{"formula": "monoclinic BaLa5Sb6", "sg": "C2/m, no. 12", "case": "K substitutional on La (K_La) (site 3 of 3), 1 in 15", "xc": "r2SCAN+SOC", "remark": "doubtful: it includes the strain energy of another functional's geometry", "substitution energy E_sub [eV]": 3.66}